Computed values

formula & symmetry & system & experiment & theory & result \\
\hline
ScPb$_{2}$NbO$_{6}$ & Pmm2 & -3% (010) biaxial strain, out-of-plane dimension fixed & - & MACE-MPA-0 (machine-learned potential) & total energy per atom referenced to zero strain 20.72 meV/atom; ⟨σ$_{∥}$⟩ (tension positive) -8.412 GPa \\
CdZnTe2 & P3m1 & -0.75% uniaxial strain along [11-20] & - & bond-order (force field) & total energy per atom referenced to zero strain 0.117 meV/atom; σ (uniaxial, tension positive) -0.259 GPa \\
double perovskite LiLa$_{2}$RuO$_{6}$ & - & (010) in-plane biaxial strain of -2.25% & - & PBE+rVV10L & magnetization M 0.3 μ_B/atom \\
ordered In$_{0.25}$Ga$_{0.25}$Al$_{0.5}$Sb & P1 & P1 site ordering, fraction of unlike pairs = 50% & - & PET-OMAD-S+D3(BJ) (machine-learned potential) & cell volume per atom 29 A^3/atom \\
Cr$_{4}$GaTlC$_{2}$ & P-6m2 & - & - & DFT (LDA) & average DOS within approximately ±0.2 eV of the Fermi level 0.977 states/eV per atom \\
MgPbO$_{2}$ & P4mm & - & - & DFT (LDA) & conduction-band effective mass 0.58 mₑ \\
Pb$_{2}$CaI$_{6}$ & P3m1 & (0001) in-plane biaxial strain of +1.5% & - & DFT (LDA) & hole conductivity effective mass (directional harmonic mean) 0.676 mₑ; total energy per atom referenced to zero strain 1.547 meV/atom; ⟨σ$_{∥}$⟩ (tension positive) 0.430 GPa \\
FeF$_{2}$ & P4$_{2}$/mnm & - & - & WC & theoretical VBM–CBM gap 0.3 eV \\
GaIn$_{2}$As$_{3}$ & Cmcm & under 1 GPa & - & DFT-PBEsol & average DOS within approximately ±0.4 eV of the Fermi level 0.480 states/eV per atom \\
AuCu I & - & (001) in-plane biaxial strain of +1% & - & r2SCAN+D4 & average DOS within approximately ±0.2 eV of the Fermi level 0.294 states/eV per atom; average v$_{F}$ 12.10 10⁵ m/s \\
AgBr & F-43m & - & AgBr (bromargyrite, rock salt, Fm-3m): density 6.4772 g/cm³ (299 K, X-ray diffraction) & DFT-PBE & lattice constant a 6.309 Å; ρ 4.966 g cm⁻³; mean distance to the closest neighbouring atom 2.732 Å; shortest Br–neighbor distance in the first coordination shell 2.732 Å; longest center-to-vertex distance in the Br coordination polyhedron 2.732 Å \\
Cd$_{4}$SeTe$_{3}$ & Pmm2 & - & - & HSE06@PBE & theoretical E$_{g}$^dir 1.274 eV \\